Computed values

According to ωB97M-V/SMD//B3LYP-D4, SiF₃-OSi(OSiH₃)₃(aq) (reactant, before attack at the bond written as a dash) has a WBI(Si–O_leaving) of 0.79, an intrinsic atomic orbital partial charge on the central silicon atom of 2.15 e, an IAO charge q(O) of the leaving atom of -1.02 e, an ε_HOMO of -11.067 eV and an energy of the lowest unoccupied molecular orbital (which may be diffuse) of 0.544 eV.

According to ωB97M-V/SMD//B3LYP-D4, the first intermediate in the aqueous cleavage of the Si-O bond of Si(OH)3-OH by water (3 further explicit waters, in pure water, associative path; at this point: adduct) has a WBI(Si–O_leaving) of 0.63, an intrinsic atomic orbital partial charge on the central silicon atom of 1.89 e and an IAO charge q(O) of the leaving atom of -0.95 e.

At the ωB97M-V/SMD//B3LYP-D4 level, the third intermediate in the aqueous cleavage of the Si-O bond of Si(OH)2-O in the ring Si(OH)2O(SiH2O) (a cluster model of strained SiO2) by OH⁻ (3 further explicit waters, etchant at 1 mol/L, associative path; at this point: adduct) shows a WBI(Si–O_leaving) of 0.44, an intrinsic atomic orbital partial charge on the central silicon atom of 1.85 e and an IAO charge q(O) of the leaving atom of -1.09 e.

At the ωB97M-V/SMD//B3LYP-D4 level, the 2nd intermediate in Si-O cleavage with NH₂O⁻(aq) as the etching species and the Si(OSiH₃)F₂-OSiH₃ cluster standing in for SiO₂ (3 further explicit waters, etchant at 1 mol/L, associative path; at this point: adduct) shows a WBI(Si–O_leaving) of 0.53, an intrinsic atomic orbital partial charge on the central silicon atom of 1.87 e and an IAO charge q(O) of the leaving atom of -1.03 e.

At the ωB97M-V/SMD//B3LYP-D4 level, the intermediate in the aqueous cleavage of the Si-O bond of Si(CH3)3-OSi(OH)3 (a cluster model of a silylated oxide or low-k film) by HO2⁻ (keeping its O-O bond) (3 further explicit waters, etchant at 1 mol/L, associative path; at this point: adduct) shows a WBI(Si–O_leaving) of 0.43, an intrinsic atomic orbital partial charge on the central silicon atom of 1.50 e and an IAO charge q(O) of the leaving atom of -1.03 e.

According to ωB97M-V/SMD//B3LYP-D4, the second transition state in the aqueous cleavage of the Si-O bond of Si(OH)3-OTi(OH)3 (a cluster model of a silicate of Ti) by water (helped by H3PO4) (3 further explicit waters, etchant at 1 mol/L, associative path; at this point: H transfer) has a WBI(Si–O_leaving) of 0.54, an intrinsic atomic orbital partial charge on the central silicon atom of 1.87 e and an IAO charge q(O) of the leaving atom of -0.86 e.

According to ωB97M-V/SMD//B3LYP-D4, the second transition state in the aqueous cleavage of the Si-O bond of Si(OPO(OH)2)(OSiH3)2-OSiH3 (a cluster model of SiO2) by H3PO4 (3 further explicit waters, etchant at 1 mol/L, associative path; at this point: H transfer) has a WBI(Si–O_leaving) of 0.69, an intrinsic atomic orbital partial charge on the central silicon atom of 1.88 e and an IAO charge q(O) of the leaving atom of -1.00 e.

According to ωB97M-V/SMD//B3LYP-D4, the intermediate in the aqueous cleavage of the Si-O bond of Si(CH3)2F-OSiH3 (a cluster model of a low-k organosilicate) by HF (3 further explicit waters, etchant at 1 mol/L, associative path; at this point: adduct) has a WBI(Si–O_leaving) of 0.66, an intrinsic atomic orbital partial charge on the central silicon atom of 1.74 e and an IAO charge q(O) of the leaving atom of -0.99 e.